Computed values

At the r2SCAN+rVV10 level, a freestanding Hf0.5Zr0.5O2 membrane with (110) faces and 8 cation layers, derived from the monoclinic P21/c polymorph (Hf and Zr occupying alternate planes, 2×1 surface unit cell, adsorbate-free) (remark: this method missed its lab check) shows a Δd_1,2/d_bulk (cation layers counted from the higher-vacuum-level face) of -16.7 %, a Δd_2,3/d_bulk (cation layers counted from the higher-vacuum-level face) of 7.4 %, a Δd_3,4/d_bulk (cation layers counted from the higher-vacuum-level face) of -5.3 %, a Δd_4,5/d_bulk (cation layers counted from the higher-vacuum-level face) of 3.1 %, a Δd_5,6/d_bulk (cation layers counted from the higher-vacuum-level face) of -5.3 % and a Δd_6,7/d_bulk (cation layers counted from the higher-vacuum-level face) of 7.3 %.
At the r2SCAN+rVV10 level, a free-standing (111) slab of polar orthorhombic (Pca21) ZrO2 with 8 cation layers (unpassivated film, lattice optimized in the film plane, pre-relaxation areas, c is the polar axis) (remark: this method missed its lab check) shows a percentage change from bulk in the separation of cation layers 1 and 2 (labelled from the positively polarised face) of 0.0 %, a percentage change from bulk in the separation of cation layers 2 and 3 (labelled from the positively polarised face) of 1.3 %, a percentage change from bulk in the separation of cation layers 3 and 4 (labelled from the positively polarised face) of 1.2 %, a percentage change from bulk in the separation of cation layers 4 and 5 (labelled from the positively polarised face) of 1.2 %, a percentage change from bulk in the separation of cation layers 5 and 6 (labelled from the positively polarised face) of 1.2 % and a percentage change from bulk in the separation of cation layers 6 and 7 (labelled from the positively polarised face) of 1.2 %.
At the r2SCAN+rVV10 level, a free-standing (101) slab of polar orthorhombic (Pca21) HfO2 with 4 cation layers (polar c axis, 36 Å² surface cell with 3 H2O adsorbed per face and 1 H⁺ moved from the P+ face to the P− face) (remark: not checked against measurements) shows a percentage change from bulk in the separation of cation layers 1 and 2 (labelled from the positively polarised face) of -7.4 %, a percentage change from bulk in the separation of cation layers 2 and 3 (labelled from the positively polarised face) of 3.4 % and a percentage change from bulk in the separation of cation layers 3 and 4 (labelled from the positively polarised face) of -1.6 %.